Calculated properties

Calculations on ordered Hf<sub>0.5</sub>Zr<sub>0.5</sub>GeO<sub>4</sub> (P-4m2) with LAK (remark: doubtful: it includes the strain energy of another functional's geometry) yield a formation enthalpy of -2.78 eV atom⁻¹.
Calculations on the lead tin telluride PbSnTe<sub>2</sub> (P4/mmm) with DFT (PBEsol) yield a cell volume per atom of 32.3 Å3/atom.
With DFT (PBE), we obtain for the Ti-Mo-Co-Pt compound TiMoCoPt (F-43m) (remark: not the ground state) a cell volume per atom of 14.2 Å3/atom.
With DFT (PBEsol), we obtain for AuTlTe2 (I-4m2) (-1.5% biaxial strain in the (001) plane) a (001) out-of-plane strain of 1.689 %.